DFT results

Within DFT (PBEsol), the (010) surface plane of InHBr (space group C2/m, no. 12) (film thickness 13.1 Å) is found to have an electron affinity of 3.3 eV.
Palladium-site gold (Au_Pd) (site 3 of 3) in Sr2Pd4Sn3As (space group P-4m2, no. 115) (1 out of 16) was studied in HSE06 hybrid DFT (remark: doubtful: it includes the strain energy of another functional's geometry), where its substitution energy equals 0.7 eV.
An ultrathin sheet of Bi2Sb4STe8 (space group Cm, no. 8) (1-layer slab) was studied in r2SCAN+D3(BJ), where its ionization energy equals 5.2 eV.
Nitrogen-site sulfur (S_N) in Fe6Ga2N (space group P4/mmm, no. 123) (1 out of 4) was studied in DFT (PBEsol), where its density of states within about 0.4 eV of the Fermi level equals 0.903 states/eV per atom, its spin polarisation near the Fermi level equals -25.51 %, its net spin moment of the cell equals 36.15 μB and its largest spin moment on one atom equals 2.224 μB.
Mn substituting for Be in zinc-blende BeS (space group F-43m) (1 in 27) was studied in r2SCAN+rVV10, where its net spin moment of the cell equals 5 μB and its largest spin moment on one atom equals 4.164 μB.
Within r2SCAN meta-GGA, W substituting for Mo (site 2 of 4) in TaMo7 (space group R-3m) (1 in 28) is found to have a lattice constant a of 4.480 Å, a lattice constant c of 21.94 Å, a mean distance from the doped site to its 8 nearest neighbours of 2.745 Å and a change in volume per atom of 0.056 %.
Tantalum-site palladium (Pd_Ta) (site 1 of 2) in 4Hb-TaS2 (1 out of 12) was studied in DFT-LDA, where its density of states within about 0.4 eV of the Fermi level equals 0.521 states/eV per atom.
Within r2SCAN meta-GGA, the (11-20) surface plane of Ta2TiSiC4 (space group P3m1, no. 156) (film thickness 8.2 Å) is found to have a work function of 3.9 eV.
Within r2SCAN meta-GGA, a neutral Rh vacancy (site 2 of 3) in Y6Rh5Pd (space group Cmmm) (36-atom cell) is found to have a density of states within about 0.4 eV of the Fermi level of 0.488 states/eV per atom.
Within PET-MAD-S 1.6 (machine-learned potential), a neutral native arsenic interstitial (As_i) in RuPdAs (space group F-43m, no. 216) (48-atom cell, chemical potentials of the pure elements) is found to have a defect formation energy of 2.0 eV.
Within vdW-DF-C09, neutral antisite gallium on the antimony sublattice (Ga_Sb) in GaBAsSb (space group Pmm2, no. 25) (32 atoms per supercell) is found to have a density of states within about 0.4 eV of the Fermi level of 0.089 states/eV per atom.
The (110) surface plane of TaPt (space group P4/nmm, no. 129) (film thickness 14.2 Å) was studied in HSE12s (remark: doubtful: it includes the strain energy of another functional's geometry), where its surface energy equals 2.3 J/m2.